DFT results

| Formula | Space group | Theory | Bulk modulus K [GPa] |
|---|---|---|---|
| Au2Mg8Ru | No. 71 | r2SCAN | 68 |
| ordered Mg0.5Zn0.5O | No. 26 | r2SCAN | 137 |
| Ru5Ta6V | No. 65 | r2SCAN | 260 |
| CoAu2F8 | P21/c | r2SCAN+U | 27 |
| Gd2B4O9 | P-1 | r2SCAN | 159 |
| As3Ca2Rh4Sc | No. 115 | r2SCAN | 126 |
| RuTa2V3 | No. 166 | r2SCAN | 236 |
| Ba2S3SeTi | No. 71 | r2SCAN+rVV10 | 61 |
| F6Ge2Sr | No. 12 | r2SCAN+rVV10 | 37 |
| In2O9Sc4 | No. 165 | r2SCAN | 185 |
| Co3O14P4Sr | No. 14 | r2SCAN+U | 98 |
| C12H24N3O12Tb | No. 146 | r2SCAN+rVV10 | 20 |